Computed values

- Li2CoTcO4 (space group Cm): r2SCAN+U heat of formation -1.85 eV per atom